{"compound": "monoclinic ordered Sn0.25Ge0.75Se", "space_group": "#11", "system": "freestanding sheet, 2 ML", "method": "rev-vdW-DF2", "ionisation energy [eV]": 4.83}
{"compound": "tetragonal magnesium yttrium germanide (MgY2Ge2)", "space_group": "#127", "system": "neutral V_Mg defect, 30-atom host supercell", "method": "DFT (PBEsol)", "average outward movement of the atoms coordinating the defect site [Å]": 0.013, "maximum host-atom displacement [Å]": 0.051}